First-principles data

Within HSE, Si2TeS3 (space group P2221) is found to have a computed minimum vertical gap between the valence and conduction bands of 2.31 eV and a computed band gap including spin-orbit coupling of 2.28 eV.

Cs11In2O6 (space group P21/c) was studied in r²SCAN, where its crystallographic density D_x equals 3.55 g cm⁻³, its E_compound − E_competing phases equals 89 meV per atom, its atomization energy per atom equals 2.62 eV/atom and its DOS at the Fermi level equals 0.16 per eV per atom.

Within r²SCAN, NbO-type WN is found to have a modulus of rigidity of 246 GPa and a Young's modulus (Y) of 604 GPa. In experiments on WN (phase not stated), the Young's modulus is 390 GPa (single crystal).

Within r2SCAN+rVV10, ScZr2Te2 (space group I4mm, #107) is found to have a bulk modulus B of 45 GPa.